At the HSE06 hybrid DFT level, Ga-site Ca adjacent to Ga-site Si in wurtzite GaN in P63mc (charge +1, spin 1/2, about C1 symmetry, nucleus: Ga with 4 N at 1.94 to 1.95 Å, 3.38 Å from the atom with the most spin) shows a quadrupole coupling eQVzz/h of ⁶⁹Ga of -3.71 MHz, a field-gradient asymmetry η of 0.30, a net spin on the atom (in its Voronoi cell) of -0.002 electrons, a net s spin on the atom (in its PAW sphere) of -0.001 electrons and a net p spin on the atom (in its PAW sphere) of -0.001 electrons.